DFT-PBEsol predicts that tetragonal HgCuAgSiS4 (I-4) (remark: without LO-TO splitting) has a highest optical phonon frequency at Γ of 490 1/cm.
MACE-MPA-0 (machine-learned potential) gives tetragonal InNbTi2 (P4/mmm) (remark: without LO-TO splitting) a highest optical phonon frequency at Γ of 227 1/cm.